Compound & Symmetry & Theory & Result \\
\hline
orthorhombic silver tetrathioarsenate & No. 31 & r2SCAN+rVV10 & B$_0$ 49 GPa \\
Li3GdRh5B & P2/m & DFT-r2SCAN & ΔE$_f$ -0.29 eV atom⁻¹ \\
tetragonal EuVO$_2$N & No. 123 & DFT-r2SCAN & rigidity modulus 119 GPa; Young modulus 299 GPa \\
ThCr2Si2-type SrCo$_2$Si$_2$ & - & DFT-r2SCAN & B$_0$ 82 GPa \\